First-principles data

Calculations on Gd₃ONS₂ (C2/m) with r2SCAN meta-GGA yield a magnitude of C_Q(N) of 0.804 MHz and a highest ν_NQR(N) of 0.648 MHz. Calculations on NaCuHfTe2S (Cmcm) with r2SCAN meta-GGA yield a magnitude of C_Q(Cu) of 13.9 MHz, a highest ν_NQR(Cu) of 7.74 MHz, a V_zz at the Hf nucleus of -6.73 ×10²¹ V/m², a (V_xx − V_yy)/V_zz at the Hf site of 0.07, a magnitude of C_Q(Hf) of 549 MHz and a highest ν_NQR(Hf) of 118 MHz.